When a surface Ti atom (bonded to 6 O; 1.5 Å below the adsorbate-free surface's top heavy atom) beside intact adsorbed SiHCl3 on hydroxylated anatase TiO2(001), with 4.7 terminal OH per nm² (coverage 0.78 per nm²) is calculated with HSE06 ΔSCF on r2SCAN+rVV10 geometries (remark: its lab check passed, but had no case like this; the real surface's full reconstruction is left out; its calibration, in a metal, may not carry over; less sure for a transition metal in a compound), the core-level Ti 2p3/2 binding energy (from the vacuum level of the adsorbate-free surface, calibrated to one measured line) is 463.63 eV.